Calculated properties

NaCr3O8 (C2/m, #12), (001) face, terminated by half a plane of Na over O
functional: r2SCAN+U
Na surface-atom displacement along the outward normal, referenced to the slab center: -0.24 angstrom

FeCoB (Fmmm, #69), (111) face, terminated by Co over B
functional: r²SCAN
Co surface-atom displacement along the outward normal, referenced to the slab center: -0.10 angstrom

K2Hg7 (P-3m1, #164), (10-10) face, terminated by Hg over K
functional: r²SCAN
Hg surface-atom displacement along the outward normal, referenced to the slab center: -0.18 angstrom

Sc2CoAl4Ge2 (I4/mmm, #139), (101) face, terminated by Al over Ge
functional: r²SCAN
Al surface-atom displacement along the outward normal, referenced to the slab center: -0.10 angstrom

BaSr5O6 (C2/m, #12), (111) face, terminated by Sr2O2 over BaSrO2
functional: r²SCAN
O surface-atom displacement along the outward normal, referenced to the slab center: -0.18 angstrom
Sr surface-atom displacement along the outward normal, referenced to the slab center: -0.14 angstrom

Sr2InIrO6 (P21/c, #14), (010) face, terminated by O over O
functional: r²SCAN
O surface-atom displacement along the outward normal, referenced to the slab center: -0.24 angstrom

6H-perovskite Ba3CaSb2O9, (001) face, terminated by half a plane of Ca over O
functional: r²SCAN
Ca surface-atom displacement along the outward normal, referenced to the slab center: -0.26 angstrom

LaPt2Sn2 (P21/m, #11), (100) face, terminated by Sn over PtSn
functional: r²SCAN
Sn surface-atom displacement along the outward normal, referenced to the slab center: 0.22 angstrom

Ca3MgPd3 (Cmcm), (010) surface, ending in 2 Ca over Pd and 2 Pd
functional: r²SCAN
Ca surface-atom displacement along the outward normal, referenced to the slab center: -0.15 angstrom

CaMg4Si3 (P4/mmm, #123), (102) face, terminated by Mg over Si
functional: r²SCAN
Mg surface-atom displacement along the outward normal, referenced to the slab center: -0.20 angstrom

Bi2O2Se (C2/c, #15), (110) face, terminated by Se over Bi
functional: r2SCAN+rVV10
Se surface-atom displacement along the outward normal, referenced to the slab center: -0.29 angstrom

LiPd2Tl (I4/mmm), (001) surface, ending in half a plane of LiTl over 2 Pd
functional: r²SCAN
Li surface-atom displacement along the outward normal, referenced to the slab center: -0.21 angstrom
Tl surface-atom displacement along the outward normal, referenced to the slab center: -0.23 angstrom

SrMnSb2 (P4/nmm, #129), (100) face, terminated by SrMnSb2 over SrMnSb2
functional: r2SCAN+rVV10
Sr surface-atom displacement along the outward normal, referenced to the slab center: -0.09 angstrom
Mn surface-atom displacement along the outward normal, referenced to the slab center: -0.38 angstrom
Sb surface-atom displacement along the outward normal, referenced to the slab center: 0.09 angstrom

tetragonal BaNi2As2 (I4/mmm), (101) surface, ending in As over Ni
functional: r²SCAN
As surface-atom displacement along the outward normal, referenced to the slab center: 0.05 angstrom

D03 Fe3Co (Fm-3m), (110) surface, ending in Fe3Co over Fe3Co
functional: r²SCAN
Co surface-atom displacement along the outward normal, referenced to the slab center: -0.11 angstrom

In6IrO12 (R-3), (21-34) surface, ending in O over In6IrO10
functional: r²SCAN
O surface-atom displacement along the outward normal, referenced to the slab center: -0.22 angstrom

tetragonal GeP (I4mm, #107), (100) face, terminated by GeP over GeP
functional: r²SCAN
P surface-atom displacement along the outward normal, referenced to the slab center: 0.04 angstrom
Ge surface-atom displacement along the outward normal, referenced to the slab center: 0.20 angstrom

Ti3Si (P42/n, #86), (110) face, terminated by 2 Ti over Si
functional: r²SCAN
Ti surface-atom displacement along the outward normal, referenced to the slab center: -0.27 angstrom

La3Ni2P2N3 (I4/mmm, #139), (101) face, terminated by half a plane of N over La and Ni
functional: r²SCAN
N surface-atom displacement along the outward normal, referenced to the slab center: -0.56 angstrom

Mg2Ga2Se5 (P-3m1, #164), (0001) face, terminated by Se over Ga
functional: r2SCAN+rVV10
Se surface-atom displacement along the outward normal, referenced to the slab center: 0.00 angstrom

La5N4F (Immm), (011) surface, ending in half a plane of F over La
functional: r²SCAN
F surface-atom displacement along the outward normal, referenced to the slab center: -0.20 angstrom

Sc5CP2 (Pbam, #55), (010) face, terminated by Sc over P
functional: r²SCAN
Sc surface-atom displacement along the outward normal, referenced to the slab center: -0.12 angstrom

Ba2Ni5Ge4 (C2/m, #12), (001) face, terminated by Ba over Ge
functional: r²SCAN
Ba surface-atom displacement along the outward normal, referenced to the slab center: -0.13 angstrom

LaAuSn (P63mc), (10-10) surface, ending in AuSn over 2 La
functional: r²SCAN
Au surface-atom displacement along the outward normal, referenced to the slab center: -0.27 angstrom
Sn surface-atom displacement along the outward normal, referenced to the slab center: 0.05 angstrom

SrHfGe2O7 (C2, #5), (100) face, terminated by GeO over O
functional: r²SCAN
Ge surface-atom displacement along the outward normal, referenced to the slab center: -1.15 angstrom
O surface-atom displacement along the outward normal, referenced to the slab center: -0.18 angstrom

ErPdP (Pnma, #62), (001) face, terminated by Pd over P
functional: r²SCAN
Pd surface-atom displacement along the outward normal, referenced to the slab center: -0.27 angstrom

W5Mo (Cmmm, #65), (021) face, terminated by half a plane of Mo over W
functional: r²SCAN
Mo surface-atom displacement along the outward normal, referenced to the slab center: -0.22 angstrom

MnN (Pmmn, #59), (101) face, terminated by 3 Mn over 2 N
functional: r²SCAN
Mn surface-atom displacement along the outward normal, referenced to the slab center: -0.28 angstrom

Ba2SrRhO6 (C2/m), (001) surface, ending in half a plane of Sr over O
functional: r²SCAN
Sr surface-atom displacement along the outward normal, referenced to the slab center: -0.12 angstrom

LiZnN (F-43m, #216), (110) face, terminated by LiZnN over LiZnN
functional: r²SCAN
Li surface-atom displacement along the outward normal, referenced to the slab center: 0.36 angstrom
Zn surface-atom displacement along the outward normal, referenced to the slab center: -0.22 angstrom
N surface-atom displacement along the outward normal, referenced to the slab center: -0.03 angstrom

Cu2CdSiTe2Se2 (Fmm2), (010) surface, ending in half a plane of Cu over Te
functional: r2SCAN+rVV10
Cu surface-atom displacement along the outward normal, referenced to the slab center: -0.86 angstrom

Y2OS2 (P21/c, #14), (001) face, terminated by S over S and O
functional: r²SCAN
S surface-atom displacement along the outward normal, referenced to the slab center: -0.02 angstrom